Calculated properties

At the GGA-PBEsol level, a (11-20) slab of rhombohedral Mn2AuN in No. 166 (7.2 Å film) shows a mean nearest-neighbour (NN) spacing of 2.085 Å, a slab thickness between the outermost nuclei of 5.727 Å and a smallest interatomic separation of 1.845 Å.